ordered Cd0.2Zn0.8Se (R3m) (at 300 kelvin) was studied in DFT-r2SCAN, where its cubic forces at classical thermal displacements percent of harmonic equals 22, its four phonon percent of heat carrying phonons scattering equals 18 and its tunnelling percent of conductivity equals 2.
Within r2SCAN+U, Zn2MnTa2O8 (C2/c) (at 300 kelvin) is found to have a cubic forces at classical thermal displacements percent of harmonic of 15, a four phonon percent of heat carrying phonons scattering of 7 and a tunnelling percent of conductivity of 12.
NiZrTeO6 (P-31c) (at 300 kelvin) was studied in r2SCAN+U, where its cubic forces at classical thermal displacements percent of harmonic equals 13, its four phonon percent of heat carrying phonons scattering equals 9 and its tunnelling percent of conductivity equals 8.
PbTa4O11 (R32) (at 300 K) was studied in DFT-r2SCAN, where its cubic forces at classical thermal displacements percent of harmonic equals 13, its four phonon percent of heat carrying phonons scattering equals 20 and its tunnelling percent of conductivity equals 38.
CoGeTe3 (R-3) (at 600 kelvin) was studied in r2SCAN+rVV10, where its cubic forces at classical thermal displacements percent of harmonic equals 22, its four phonon percent of heat carrying phonons scattering equals 13 and its tunnelling percent of conductivity equals 2.
hexagonal Y2O2S (P-3m1) (at 600 K) was studied in DFT-r2SCAN, where its cubic forces at classical thermal displacements percent of harmonic equals 20, its four phonon percent of heat carrying phonons scattering equals 7 and its tunnelling percent of conductivity equals 3.
Within DFT-r2SCAN, MoO3 (Pna2_1) (at 300 kelvin) is found to have a cubic forces at classical thermal displacements percent of harmonic of 14, a four phonon percent of heat carrying phonons scattering of 10 and a tunnelling percent of conductivity of 11.
CuMgCoF6 (C2/c) (at 600 kelvin) was studied in r2SCAN+U, where its cubic forces at classical thermal displacements percent of harmonic equals 29, its four phonon percent of heat carrying phonons scattering equals 15 and its tunnelling percent of conductivity equals 42.